First-principles data

K3CuS2 in P42/mcm, No. 132 was studied in HSEsol, where its calculated least direct gap equals 2.97 eV, its density equals 2.32 g/cm³ and its energy above competing phases equals 100 meV/atom. Within r²SCAN+rVV10, Li2HgCl4 in I-4, No. 82 is found to have a formation energy of -1.52 eV/atom.